Computed values

Q: What does HSE06 give for C8H23AgN2O5 (P-1)?
A: The computed band gap is 5.12 eV.

Task: estimate the HSE06 result for Cd2(SeO3)F2 (Pnma).
Answer: computed band gap 5.03 eV

Q: What does HSE06 give for NaCr2AmO8 (I-4m2)?
A: The computed band gap is 2.26 eV.

Task: estimate the HSE06 result for C3H10Cd2N2Se2 (Cmc21).
Answer: computed band gap 3.40 eV

Task: estimate the HSE06 result for LiBa2GeH (P21/m).
Answer: computed band gap 0.68 eV

Task: estimate the HSE06 result for CsSnAs (C2/m).
Answer: computed band gap 0.31 eV

Q: What does r2SCAN+rVV10 give for CsKCdBr4 (P21/m)?
A: The computed band gap is 3.77 eV.

Q: What does HSE06 give for CeOSe (P4/nmm)?
A: The computed band gap is 0.57 eV.